DFT results

Ta5NbCd4 [Cmmm] by MS-PBEl (remark: doubtful: it includes the strain energy of another functional's geometry) -> enthalpy of mixing ΔH_mix from the I4/mmm end members Ta3Cd2 and Nb3Cd2 1.095 meV atom⁻¹